Simulation summary

HfO₄Zr in Pban, No. 50 was studied in DFT-PBE, where its energy relative to the P4/nbm structure equals -13.38 meV/atom.

HfO₄Ti in P4/nbm, No. 125 (started as Pban) was studied in DFT-PBEsol, where its energy relative to the P4/nbm structure equals 0.000 meV/atom.